Simulation summary

| Crystal | Symmetry | Case | Method | Remark | Result |
|---|---|---|---|---|---|
| SiH3SiH2 adsorbed on Ru/Si-terminated CsCl-type RuSi(110) precovered with 16.5 Ru per nm² | - | lateral cell area: 0.97 nm² | RPBE//rev-vdW-DF2 | the same calculation in rev-vdW-DF2 missed its lab check on clean surfaces; the program warned about an electronic state; an adsorbed state may be short-lived; a bond is so stretched that an adsorbate may be little more than its pieces | change in adsorption energy from the clean surface (positive if weaker) -0.13 eV |
| homogeneous gas reaction in which SiH₂I₂ and Al(C₂H₅)₃ swap ligands to yield SiH₂ICH₂CH₃ and Al(C₂H₅)₂I | - | - | PW6B95-D3(BJ)//ωB97X-D3(BJ) | not checked against measurements | reaction enthalpy at 298 K -102.5 kJ/mol |
| 3C-silicon carbide | F4̄3m, #216 | P on the Si site complexed with a C vacancy, 3C polytype, charge 0, spin 1/2, about Cs symmetry, nucleus: C with 4 Si at 1.87 to 1.88 Å, 1.87 Å from the atom with the most spin | DFT-HSE06 | - | isotropic ¹³C hyperfine coupling a 38.1 MHz; axial ¹³C hyperfine coupling b (A∥ = a + 2b) 3.45 MHz; net spin on the atom (in its Voronoi cell) 0.042 electrons; net s spin on the atom (in its PAW sphere) 0.006 electrons; net p spin on the atom (in its PAW sphere) 0.016 electrons |
| zinc-blende gallium phosphide | F4̄3m, #216 | Mg on the Ga site complexed with Zn on the Ga site, charge -1, spin 1/2, about Cs symmetry, nucleus: Mg with 4 P at 2.45 to 2.52 Å, part of the defect, 2.52 Å from the atom with the most spin | DD-PBE0 on HSE06 geometries | probably depends on the cell's size | quadrupole coupling eQVzz/h of ²⁵Mg 4.25 MHz; net spin on the atom (in its Voronoi cell) 0.034 electrons |